Calculated properties

Q: What does r2SCAN meta-GGA give for an O atom (bonded to 2 In and 1 Ga; 2.68 Å from the defect) at interstitial H (charge -1; as a hydroxyl; nearest metals Ga at 2.4 Å, Zn at 2.6 Å, Ga at 2.6 Å, In at 2.7 Å and In at 2.9 Å) in amorphous InGaZnO4 (cooled at 3 K/ps) (remark: not checked against measurements; a learned potential made the glass; metals trap two of the electrons, and in HSE06 such forms are almost never as stable as charge +1; includes a lasting rearrangement of the glass; without the cell's charged background, about 0.2 eV higher per unit of positive charge; with the core hole its sign may differ)?
A: The initial-state O 1s binding-energy shift (relative to its element's mean in the defect-free film) is 0.09 eV and the initial-state O 1s binding-energy shift (relative to the same atom without the defect) is -0.10 eV.